First-principles data

C14 Mn2Ta; LDA; electronic density of states near the Fermi level (within about 0.4 eV) 1.394 states/eV per atom; highest spin moment of any atom 0.000 μB
Ga2SeS, sheet; LDA; directionally averaged hole effective mass (harmonic mean) 4.316 m0
GaN2Y [P3m1, #156]; LDA; C33 187.0 GPa; C44 31.57 GPa; Voigt-Reuss-Hill Poisson ratio ν_VRH 0.370; polycrystalline longitudinal elastic wave velocity vl 5.922 km s⁻¹; isotropic aggregate VS 2.686 km s⁻¹; Debye temperature from elastic constants 371.4 K
CoIrNiPdSi8 [R3m, #160]; PET-OMat-S (machine-learned potential); mean atomic volume 14 Å3/atom
Cl4Nb [C2/m, #12], at 1 GPa; r2SCAN; calculated minimum direct band gap 1.252 eV
HfZrGe2O8 [I-4m2], on the lattice of HfZrSi2O8; SCAN; calculated minimum direct band gap 5.759 eV
Co8IrTa2Ti [Cm, #8]; PBE; electronic density of states near the Fermi level (within about 0.4 eV) 1.133 states/eV per atom
As3GaIn3P [Pm, #6], -1.2% biaxial strain in the (100) plane; PBEsol; maximum first-shell bond length around indium 2.631 Å; lattice strain perpendicular to the (100) planes 1.266 %